Calculated properties

ZrAuCd (space group #62); r2SCAN (remark: the magnetic order is undecided); maximum local magnetic moment 0.43 μ_B; magnetization 0.00 T; abs((N_↑ − N_↓)/(N_↑ + N_↓)) at E_F 0.00 %; magnetic energy difference ΔE = E_other − E_FM (lowest-energy other order) -3.3 meV per magnetic atom